First-principles data

* WGe2 (I4/mmm), under uniaxial strain of +1% in the [110] direction, other dimensions fixed: optB88-vdW softest optical mode frequency at q = 0 (negative if unstable) 142.8 cm⁻¹
* ordered Mg0.5Cd0.5O (R-3m), +0.8% isotropic strain within the (0001) plane: PBEsol softest optical mode frequency at q = 0 (negative if unstable) 153.9 cm⁻¹, average lattice thermal conductivity at 300 K 6.909 W/m·K, κ_lat ⊥ c at 300 K 7.197 W/m·K, lattice thermal conductivity parallel to c (300 K) 6.332 W/m·K, lattice thermal conductivity (κxx + κyy + κzz)/3 at 300 K with one isotope per element 7.061 W/m·K
* NiAs-type BaO (P6_3/mmc), uniaxial strain ∥ [1-100]: -1.2%: rigid-ion Morse (force field) softest optical mode frequency at q = 0 (negative if unstable) 84.89 cm⁻¹
* HfNb3 (P4/mmm): PET-OMAD-S (machine-learned potential) softest optical mode frequency at q = 0 (negative if unstable) 85.87 cm⁻¹